Computed values

[r2SCAN] Mg2TaN3 (No. 12): minimum distance from Ta to any other atom = 2.091 Å